At the r2SCAN level, CrVWO6 [No. 102] shows a formation energy of -2.47 eV per atom.
At the r2SCAN level, MnCuAsS [Cmcm] shows a density of 5.04 g/cm³, a cohesive energy of 3.61 eV/atom and a states at Fermi level of 0.228 per eV per atom.
At the r2SCAN+U level, Ti2TcO6 [P42/mnm] shows a density of 5.00 g/cm³ and an energy above competing phases of 12 meV/atom.
At the HSE06 level, AgBiS2 [No. 227] shows a net magnetic moment of 0.00 μB per atom.
According to r2SCAN+rVV10, KTi3Cl6 [P-31m] has a formation energy of -1.78 eV per atom.
At the PBE0 level, CaHfO3 [No. 161] shows a formation energy of -3.47 eV per atom. As measured, CaHfO3 (Pnma) has a formation enthalpy of -3.755 eV/atom (298 K).
According to r2SCAN+rVV10, ordered LiLaSb1.5As0.5 [No. 99] has a net magnetic moment of 0.00 μB per atom.
At the PBE level, ErHTe [No. 194] (remark: 4f moments left out) shows a net magnetic moment of 0.00 μB per atom.
At the r2SCAN+rVV10 level, MgO2 [No. 58] shows a volume of 9.5 Å³ per atom.
According to r2SCAN, DyPd2Si [No. 62] (remark: 4f moments left out) has a net magnetic moment of 0.00 μB per atom. In experiments on it, the saturation moment per atom is 1.84 μB (Fe3C type).
According to r2SCAN+rVV10, Li2SrAs2 [No. 139] has a density of 4.13 g/cm³, an energy above competing phases of -13 meV/atom and a cohesive energy of 3.26 eV/atom.
At the r2SCAN+D4 level, RhSbSe [No. 31] shows a net magnetic moment of 0.00 μB per atom.
According to r2SCAN, Hf2Ni7Si5 [No. 139] has a density of 8.63 g/cm³, a cohesive energy of 5.52 eV/atom and a states at Fermi level of 0.57 per eV per atom.
At the HSE06 level, RbNa2ScF6 [P21] shows a computed band gap of 9.03 eV.
At the an optimally tuned hybrid (PBE-based) level, NaBiW2O8 [No. 82] shows a tuned share of exact exchange at short range of 22.7 % and a spread of the Wannier function that it's tuned on of 1.11 Å².
According to r2SCAN, BaRh2SnAs [No. 107] has a density of 7.61 g/cm³, an energy above competing phases of -12 meV/atom, a cohesive energy of 4.62 eV/atom and a states at Fermi level of 0.43 per eV per atom.